Compound	Symmetry	Case	Method	Remark	Result
RhPt2CuNi4	I4/mmm	-	MACE-MPA-0 (machine-learned potential)	-	elastic Debye temperature 380.4 K
B2 PdAl	Pm-3m	Ge substituting for Al, 1 in 16	DFT (PBEsol)	-	density of states within about 0.4 eV of the Fermi level 0.342 states/eV per atom
Ta2W3Mo2	#12	neutral missing W atom (8-fold site), supercell of 28 atoms	DFT (PBEsol)	-	density of states within about 0.4 eV of the Fermi level 0.613 states/eV per atom
Au4AlP10	#160	neutral missing Au atom (4-fold site), supercell of 30 atoms	r2SCAN meta-GGA	-	density of states within about 0.4 eV of the Fermi level 0.246 states/eV per atom
LiVTiSe4	#8	-	HISS	-	net magnetic moment 0.29 μB per atom
GdAg2	I4/mmm	(101) surface, 13.7 Å film	r2SCAN meta-GGA	-	net magnetic moment 2.51 μB per atom
D022 VAl3	I4/mmm	Mn substituting for Al (site 1 of 2), 3.7% Mn	HSE06 hybrid DFT	doubtful: the average over energy may be far from the value at the Fermi level itself, and can even change the other way	density of states within about 0.4 eV of the Fermi level 0.158 states/eV per atom
KMoPO5Cl	#129	Si-on-P substitution, substitution level 1/4	r2SCAN meta-GGA	doubtful: the result may have an error that comes from the set-up or the analysis	largest spin moment on one atom 0.387 μB
LaCu4Si2	P2/m	-	DFT (PBEsol)	-	density of states within about 0.4 eV of the Fermi level 0.339 states/eV per atom
CsLiTeBr6	#149	-	DFT (PBEsol)	-	shear modulus (Hill average) 4.51 GPa; Young's modulus (Hill average) 11.94 GPa; elastic constant C11 19.33 GPa; elastic constant C12 8.45 GPa; elastic constant C13 8.31 GPa; elastic constant C33 14.43 GPa
Ta3TiC3Si	#8	(010)-oriented surface, 7.6 Å thin film	WC	doubtful: it includes the strain energy of another functional's geometry	surface energy 3.46 J/m²
AgBSe2	-	atomically thin sheet	r2SCAN meta-GGA	-	electron affinity 4.13 eV
rock-salt chromium nitride	#225	Ge-on-Cr substitution, substitution level 1/16	DFT (PBEsol)	not the ground state	density of states within about 0.4 eV of the Fermi level 0.895 states/eV per atom; spin polarisation near the Fermi level 49.79 %; net spin moment of the cell 29.1 μB; largest spin moment on one atom 1.764 μB
GePbC	#164	(11-20)-oriented surface, 3.9 Å thin film	r2SCAN meta-GGA	-	electron affinity 4.49 eV
FeIr6Pt	P4/mmm	neutral Ir vacancy (next to 2 Fe, 8 Ir and 2 Pt), 32-atom cell	HISS	-	density of states within about 0.4 eV of the Fermi level 0.601 states/eV per atom; spin polarisation near the Fermi level 2.79 %; largest spin moment on one atom 3.728 μB
Zr4GeSi	#124	-	PET-OMat-S (machine-learned potential)	-	formation energy -0.76 eV per atom